First-principles data

Crystal, Space group, Case, Theory, Remark, Specific surface energy [J m-2]
beta-trigermanium tetranitride, -, "(0001) slab, 7.7-Å-thick slab", PBE, doubtful: it includes the strain energy of another functional's geometry, 1.97
fcc Ir, Fm-3m, "(001) surface, 11.5 Å film", optB86b-vdW, doubtful: it includes the strain energy of another functional's geometry, 3.25
Ca2OsH6, "Fm-3m, #225", "(111) slab, 12.4-Å-thick slab", PBEsol, -, 0.59
PtPdSi2, "Pmc2_1, #26", "(010) slab, 6.1-Å-thick slab", revPBE, doubtful: it includes the strain energy of another functional's geometry, 1.79
ordered Cd0.2Zn0.8Se, "I-4m2, #119", "(100) slab, 6.2-Å-thick slab", PBE, -, 0.33
strontium lanthanum gallate (SrLaGaO4), "I4mm, #107", "(100) slab, 9.6-Å-thick slab", PBEsol, -, 1.14
γ′-TaCo3, -, "(111) slab, 10.5-Å-thick slab", PET-MAD-S 1.6 (machine-learned potential), -, 3.08
TiMo5, "P4/mmm, #123", "(101) slab, 9.0-Å-thick slab", EAM (force field), -, 2.32